First-principles data

* intermetallic CrAu8 (I4/mmm): DFT-r2SCAN density of states within about 0.4 eV of the Fermi energy 0.318 states/eV per atom, DOS spin polarization near E_F 0.22 %, maximum site-projected spin moment 3.987 Bohr magnetons